The band of the wag of CH2 bonded to C and three Ru (one mode per cell) at the reacting site after the step ZnEt2 → ZnEt* + Et* on bare Ru(0001) (1.0 nm² cell) was studied in r²SCAN+rVV10 (remark: such values missed their lab check in r2SCAN+rVV10; the product may have lower forms), where its ν̃_harm equals 1384 1/cm and its ν̃_harm with H replaced by ²H equals 1045 1/cm.
The band of the C-H stretch of CH bonded to two O (one mode per cell) at the reacting site after the step O-HfCl3* + HCOOH → O-HfCl2(O2CH)* + HCl (earlier: HfCl4 binds at O-H and loses Cl as HCl) on α-cristobalite SiO2(101) surface with 4.9 single silanol groups per nm² (1.6 nm² cell) was studied in rev-vdW-DF2 (remark: such values missed their lab check in r2SCAN+rVV10; the product may have lower forms), where its ν̃_harm equals 2987 1/cm.